DFT results

According to transition-state theory on RPBE with PBEsol's prefactor, an isolated manganese adatom on the (111) surface of platinum subjected to 1.5% tensile biaxial strain (remark: not checked against measurements) has a jump rate per path along the easiest diffusion direction at 25 °C of 1.3e+10 s⁻¹, a jump rate per path along the easiest diffusion direction at 100 °C of 3.8e+10 s⁻¹ and a jump rate per path along the easiest diffusion direction at 250 °C of 1.3e+11 s⁻¹.